First-principles data

MgTiGa2B3 (magnesium titanium gallium boride) (P-3m1), (0001) facet; DFT (r2SCAN); work function 4.5 eV
MoAs2Se(101) surface (P-1); DFT (r2SCAN); work function 4.7 eV
MgRhIr2AlGe (Pnma), (001) surface; DFT (r2SCAN); work function 4.6 eV
Ga4Ti7O16 (gallium titanium oxide) (P63/mmc), (0001) facet; DFT (r2SCAN); work function 4.7 eV
AcTe3 (actinium telluride) (P21/m), (100) facet; r2SCAN+rVV10; work function 4.9 eV
CuAsTe(201) surface (Pnma); DFT (r2SCAN); work function 4.7 eV
Nb-Zn-Al compound Nb10ZnAl4 (I4/m), (101) facet; DFT (r2SCAN); work function 3.9 eV
ScGe2 (scandium germanide) (Cmcm), (010) facet; DFT (LDA); work function 4.9 eV
Y-Th compound YTh2 (P6/mmm), (21-30) facet; DFT (r2SCAN); work function 3.4 eV
W2N3 (tungsten nitride) (P63/mcm), (11-24) facet; DFT (r2SCAN); work function 4.5 eV
LaSbTe(001) surface (P4/nmm); DFT (LDA); work function 5.4 eV
FePdP (P-62m), (10-10) surface; DFT (r2SCAN); work function 4.7 eV
Sc-Cu-Al compound ScCuAl2 (Fm-3m), (310) facet; DFT (r2SCAN); work function 3.8 eV
CaIrSi (calcium iridium silicide) (P4/nmm), (001) facet; DFT (PBEsol); work function 2.5 eV
ScZr5N6 (scandium zirconium nitride) (C2/m), (10-1) facet; DFT (r2SCAN); work function 2.0 eV
ScNi4Si (scandium nickel silicide) (Cmmm), (130) facet, without spin polarization; DFT (PBEsol); work function 4.6 eV
Ta6NbPdSe (tantalum niobium palladium selenide) (P4/nmm), (001) facet; rev-vdW-DF2; work function 4.2 eV
HfTi2N3 (hafnium titanium nitride) (Pnma), (101) facet; DFT (r2SCAN); work function 2.3 eV
Ti2TaB4 (titanium tantalum boride) (Imm2), (110) facet; DFT (r2SCAN); work function 4.2 eV
AcCuAs2 (actinium copper arsenide) (P21/m), (101) facet; r2SCAN+rVV10; work function 4.2 eV
MgMnO4 (P-1), (100) surface; DFT (r2SCAN); work function 6.0 eV
Ti-Nb-Ru compound Ti3Nb2Ru2 (R-3m), (21-37) facet; DFT (r2SCAN); work function 3.7 eV
Zr-Ir-Zn compound ZrIrZn (Cmcm), (100) facet; DFT (LDA); work function 4.4 eV
Ba5Ge3 (I4/mcm), (102) surface; DFT (r2SCAN); work function 2.4 eV